bare (100) face of Au, recoil ejection of Au from the surface, topmost Au, 8-fold coordinated to Au atoms of the surface, recoiling along the outward normal with an initial 4.465 eV, lateral cell area 1.35 nm², 0 K, single MD trajectory | r2SCAN molecular dynamics | Au restoring force (t = 24.9 fs) 1.04 eV/Å | Au restoring force (t = 52.64 fs) 1.37 eV/Å | Au restoring force (t = 83.38 fs) 1.49 eV/Å | Au restoring force (t = 112.35 fs) 1.42 eV/Å | Au restoring force (t = 154.35 fs) 1.25 eV/Å | Au restoring force (t = 202.35 fs) 0.95 eV/Å